DFT results

optB88-vdW gives Mn<sub>3</sub>Rh in Pm-3m (ε<sub>biax</sub> = +2.25% in the (001) plane) (remark: doubtful: the cells may be in different spin or electronic states, so their differences needn't come from the stated change; without LO-TO splitting) a maximum zone-center phonon frequency (no LO-TO splitting) of 199 1/cm.

PET-OMat-S (machine-learned potential) gives MnPd in Cmmm (remark: not the ground state; without LO-TO splitting) a maximum zone-center phonon frequency (no LO-TO splitting) of 217 1/cm.

MACE-MPA-0 (machine-learned potential) predicts that Al<sub>3</sub>BSb<sub>4</sub> in R3m (1.5 GPa) (remark: without LO-TO splitting) has a maximum zone-center phonon frequency (no LO-TO splitting) of 464 1/cm.

r2SCAN meta-GGA gives AlNiSb in F-43m (remark: without LO-TO splitting) a maximum zone-center phonon frequency (no LO-TO splitting) of 240 1/cm.